{"compound": "Pb5S4Se", "space_group": "I4/mmm", "system": "(100) surface, 4.2 Å film", "method": "vdW-DF-C09", "electron affinity (EA) [eV]": 3.15}
{"compound": "orthorhombic tridymite (silicon dioxide)", "space_group": "No. 20", "system": "(110) face, 13.2 Å film", "method": "DFT-PBE", "calculated E_gap [eV]": 1.60, "lab value": "bulk SiO2 (amorphous, fused silica): band gap 9.0 eV (298 K)"}